Computed values

orthorhombic CsPbCl$_{2}$I (space group Pmmm) | PBE | mean electron effective mass 0.67 electron masses
BaSrTi2O6 (space group P4/mmm) | HSE03 | calculated band gap 2.92 eV [expt.: Ba0.5Sr0.5TiO3 (alloy, Pm-3m): optical gap = 3.05 eV (film, spin-coated at 5500 rpm on Si(100), annealed 850 C, reflectance Tauc plot)]
hexagonal PbBe$_{3}$O$_{4}$ (space group P$\bar{6}$2c) | PBEsol | mean electron effective mass 1.62 electron masses
cubic PbTiO3 (space group Pm-3m), started as Pm-3m | HSE06 | calculated smallest direct gap 2.732 eV